First-principles data

Calculations on Br2ILa (Cmc21) (uniaxial strain ε = +2% along [100]) with CHGNet 0.3.0+D3(BJ) (machine-learned potential) (remark: doubtful: it relaxed to a cell whose proportions differ from the given one's by over 8%) yield a lowest optical phonon at the zone centre (negative if imaginary) of 32.50 cm⁻¹.

Calculations on AlGaInN3 (P3m1) with r2SCAN+D3(BJ) (remark: doubtful: it includes the strain energy of another functional's geometry) yield a formation energy of -0.7 eV per atom.

With r2SCAN, we obtain for Ca2O3Zn (P-3m1) a static dielectric constant of 22.

Calculations on MgSbS (Pmn21) with MACE-MPA-0 (machine-learned potential) (remark: without LO-TO splitting) yield a highest zone-center phonon frequency of 296 cm⁻¹.